crystal & system & functional & remark & reaction energy (from the separated reactants to the product) [eV] \\
\hline
clean (-111) facet of m-HfO$_2$ & etch step SOCl2(g) → Cl (on 1 Hf) + SOCl (on 2 Hf and 1 O) (SOCl2 breaking its S-Cl bond), cell area 1.31 nm² & rev-vdW-DF2//r2SCAN+rVV10 & not checked against measurements & -2.40 \\